{"formula": "silicon dangling bond back-bonded to three oxygen atoms near the interface of SiO2 with Si(110)", "case": "4.3 Å into the amorphous SiO2 from interface 2, total charge 0, reaction: Si• + HF → Si-F + H", "xc": "r2SCAN", "remark": "one path at one site in one model; the released atom ends up bonded, not free; may include a change elsewhere in the stack; not checked against measurements", "ΔETS vs. DB⁰ + HF(g) [eV]": 0.32, "ΔE of reaction, isolated reactants to isolated products [eV]": -1.03}